crystal & symmetry & system & functional & result \\
\hline
K$_{5}$CdP & P-6m2, no. 187 & - & DFT-r2SCAN & density 1.52 g/cm³; energy above competing phases 72 meV/atom; cohesive energy 1.42 eV/atom; states at Fermi level 0.53 per eV per atom \\
LiCaMg & Cmcm, no. 63 & - & time-dependent r²SCAN & main peak of electron energy loss by TDDFT 9.5 eV \\
beryllium imide & P4/nmm, no. 129 & temperature: 300, carriers: electrons, doping: 19 & strained cells' stresses (r²SCAN+rVV10) & longitudinal modulus, as AMSET was given it 120 GPa \\
SrZnSi & P6$_{3}$/mmc, no. 194 & - & DFT-HSE06 & calculated band gap 0.00 eV \\